Calculated properties

CSi5N8 (R-3m, no. 166) by r²SCAN (remark: doubtful: it includes the strain energy of another functional's geometry) → energy of formation -0.50 eV per atom
TiCo2Hg (Fm-3m) by PBEsol → energy of formation -0.08 eV per atom
Sc4Ga3BN8 (Pm, no. 6) by PBEsol (remark: doubtful: it includes the strain energy of another functional's geometry) → energy of formation -1.29 eV per atom
In4PbSi (R3m, no. 160) by r²SCAN+rVV10 (remark: doubtful: it includes the strain energy of another functional's geometry) → energy of formation 0.17 eV per atom
Mn3ZnTe4 (P-43m, no. 215) by LDA → energy of formation 0.24 eV per atom
InGa3Se3S (P3m1, no. 156) by PET-MAD-S 1.6+D3(BJ) (machine-learned potential) → energy of formation -0.69 eV per atom
Rb2AuCuO2 (C2/m) by PBE → energy of formation -0.89 eV per atom
Ti2Nb3N5 (C2/m, no. 12) by r²SCAN → energy of formation -1.50 eV per atom
PdRu2Si3 (P4mm) by LDA → energy of formation -0.51 eV per atom
YScO3 (R3c, no. 161) by LDA → energy of formation -3.92 eV per atom
Cd4SeTe3 (Pm) by LDA (remark: doubtful: it includes the strain energy of another functional's geometry) → energy of formation -0.37 eV per atom
TlNaCl2 (R-3m, no. 166) by PET-OMAD-S (machine-learned potential) → energy of formation -1.38 eV per atom